First-principles data

Formula	Space group	Functional	Energy of mixing from Ga2Al2AsSb3 and Ga2In2AsSb3 in the Cm structure [meV/atom]
Ga2AlInAsSb3	Cm, No. 8	vdW-DF-cx	13.33